First-principles data

## 60 nm Ga-doped Ge (2×10¹⁹ cm⁻³) on As-doped Ge (1×10¹⁶ cm⁻³) after annealing at 750 °C for 0.3 s
VASP (r²SCAN) with the Fermi model results
N_active at the surface: 2.00 10¹⁹ cm⁻³

## Ga-doped Ge (60 nm, 4×10²⁰ cm⁻³) on P-doped Ge (1×10¹⁷ cm⁻³) annealed for 0.03 s at 800 °C
VASP (PBE) results
N_active at the surface: 36.6 10¹⁹ cm⁻³

## 20 nm P-doped Si layer (1×10²¹ cm⁻³) on a substrate doped with B (1×10¹⁸ cm⁻³) after annealing at 1250 °C for 0.002 s
r²SCAN solubility by mass action in a pair-diffusion simulation results
N_active at the surface: 33.8 10¹⁹ cm⁻³